DFT results

Calculations on Pt₂MnZr (I4̄m2) with PBEsol+DMFT yield a largest lasting moment of a d shell in the paramagnet of 3.526 μB and a largest instantaneous moment of a d shell of 3.684 μB.
With DFT (PBEsol), we obtain for a neutral missing Ru atom (v(Ru)) (site 1 of 4) in Al₈CuCoRu₆ (P4/mmm) (32-atom host supercell, chemical potentials taken from the elemental phases) a formation energy of 1.45 eV.